## Ge3Sb4O12 (space group I-43d), calculated at 600 K
r2SCAN results
phonon thermal conductivity: 1.6 W/(m K)

## Cs3B6H12Se4Br (space group P63mc), calculated at 300 K
r2SCAN results
phonon thermal conductivity: 0.41 W/(m K)
κ_lat without phonon-isotope scattering: 0.41 W/(m K)
lattice thermal conductivity at a grain size of 100 nm: 0.38 W/(m K)
lattice thermal diffusivity αL: 0.31 mm²/s
heat-capacity-weighted relative anharmonic linewidth (% of phonon frequency): 3.6